DFT results

When LaPdZnAl₂ (Imm2, orthorhombic) is calculated with DFT (r2SCAN), the interband part of Im ε(ω) at a photon energy of 3 eV is 8.7 and the interband part of Im ε(ω) at a photon energy of 5 eV is 8.3. When LaZn₇ (Immm, orthorhombic) is calculated with DFT (r2SCAN), the interband part of Im ε(ω) at a photon energy of 0.5 eV is 65, the interband part of Im ε(ω) at a photon energy of 0.75 eV is 66, the interband part of Im ε(ω) at a photon energy of 1 eV is 43, the interband part of Im ε(ω) at a photon energy of 1.25 eV is 29, the interband part of Im ε(ω) at a photon energy of 1.5 eV is 26 and the interband part of Im ε(ω) at a photon energy of 2 eV is 20. We ran DFT (r2SCAN) on Ca₂MgAu₉Zn₂ (C222, orthorhombic) and found that its interband part of Im ε(ω) at a photon energy of 3 eV is 6.5 and its interband part of Im ε(ω) at a photon energy of 5 eV is 5.1. When Sr4ZnGa (P4/mmm) is calculated with r²SCAN+rVV10, the interband part of Im ε(ω) at a photon energy of 0.5 eV is 77, the interband part of Im ε(ω) at a photon energy of 0.75 eV is 44, the interband part of Im ε(ω) at a photon energy of 1 eV is 28, the interband part of Im ε(ω) at a photon energy of 1.25 eV is 19, the interband part of Im ε(ω) at a photon energy of 1.5 eV is 14 and the interband part of Im ε(ω) at a photon energy of 2 eV is 8.1.